Simulation summary

formula	space group	case	functional	remark	surface formation energy [J/m²]
(10$\bar{1}$0) Ti$_{5}$Co$_{7}$ surface	P$\bar{3}$m1	4.1 Å slab	GGA-PBEsol	-	2.79
(001) Ru$_{2}$Si surface	C2/m	21.7 Å slab	r2SCAN meta-GGA	-	2.57
(110) Pt$_{3}$Pd$_{2}$ surface	I4/mmm	5.8 Å slab	PET-OMat-S (machine-learned potential)	-	1.79
(001) Cr$_{4}$SnS$_{8}$ surface	F$\bar{4}$3m	15.0 Å slab	r2SCAN meta-GGA	-	0.35
(11$\bar{2}$0) ThCu$_{2}$P$_{2}$ surface	P$\bar{3}$m1	7.9 Å slab	GGA-PBEsol	-	1.23
monoclinic HfO2	P21/c	(100) surface, 5.0 Å film	r2SCAN meta-GGA	-	1.78
(100) RuCo$_{2}$CuAl$_{4}$ surface	I4/mmm	5.9 Å slab	HSE06 hybrid DFT	doubtful: it includes the strain energy of another functional's geometry	1.77
(100) Ru$_{3}$Ga$_{2}$Al surface	Cmmm	8.4 Å slab	OFR2	doubtful: it includes the strain energy of another functional's geometry	2.09